First-principles data

Calculations on LiBiSb (F-43m) with LDA yield a mean atomic volume of 24.3 Å^3/atom. With r2SCAN+rVV10, we obtain for matlockite-type calcium hydride chloride a net magnetic moment μ of 0.00 μB per atom. Calculations on NiAs-type baria (P6₃/mmc, #194) with r2SCAN, averaged at 300 K yield a mean hole effective mass m_h* of 1.22 m0. With r2SCAN, we obtain for cubic double perovskite barium yttrium niobate an electronic dielectric constant of 4.43, a lowest optical phonon frequency ω_opt(Γ) of -79 cm⁻¹ and a highest Γ-point phonon frequency including LO–TO splitting of 808 cm⁻¹. Calculations on alpha-zinc pyrovanadate with r2SCAN+rVV10 yield a density ρ of 4.05 g cm⁻³, a formation energy ΔE_cp relative to the most competing phases of 1 meV atom⁻¹ and an atomisation energy per atom of 5.28 eV atom⁻¹. With r2SCAN+rVV10, we obtain for HgSb2S4 (C2/m) a mean atomic volume of 27.0 Å^3/atom. With r2SCAN, we obtain for tetragonal sodium lithium iodide NaLiI₂ (I-42d, #122) a maximum thickness-mode coupling k_t² for longitudinal bulk acoustic waves of 4.5 %, an e_33,max of 0.19 C/m², a largest transverse piezoelectric stress coefficient e31,f of a film clamped in plane of 0.23 C/m², a largest ratio of the squared effective piezoelectric coefficient e31,f to the absolute permittivity of 1.3 GPa and a hydrostatic piezoelectric strain constant of 0.0 pC/N. Calculations on hexagonal lanthanum palladium aluminum germanide La₃PdAl₃Ge₂ (P-62m, #189) with phonons alone in PBEsol, at 300 K yield an electron λ_mfp(300 K) of 3.8 nm. Calculations on cubic Fe₃Si (triiron silicide) (Pm-3m, #221) with PBEsol yield a phonon-limited resistivity along the most conductive direction at room temperature of 43.90 μΩ·cm, a mean current spin polarization ⟨P⟩ (e-ph scattering only) of -19 %, an unsigned mean current spin polarisation with phonon scattering alone of 19 % and a highest spin polarisation of the phonon-limited conductivity along any direction of 19 %. Calculations on Li2TaNbO6 (R3) with r2SCAN+rVV10 yield a net magnetic moment μ of 0.00 μB per atom. With PBEsol, we obtain for rhombohedral lutetium aluminum sulfide Lu₃AlS₆ (R3, #146) a density ρ of 5.77 g cm⁻³. With r2SCAN+rVV10, we obtain for monoclinic Tl₂Se₃Cl₂ (P2, #3) a formation energy ΔE_cp relative to the most competing phases of 40 meV atom⁻¹.